| formula | space group | case | theory | e²qQ/h of ²⁷Al [MHz] | spin-up minus spin-down electron count in the atom's Voronoi cell [electrons] |
|---|---|---|---|---|---|
| wurtzite AlN | P63mc | Hf atom occupying an Al lattice site paired with a Zn atom occupying an Al lattice site (HfAl–ZnAl), charge -1, spin 1/2, about Cs symmetry, nucleus: Al with 4 N at 1.89 to 1.93 Å, 2.99 Å from the atom with the most spin, mean of 2 alike | PBEsol on HSE06 geometries | -1.40 | 0.102 |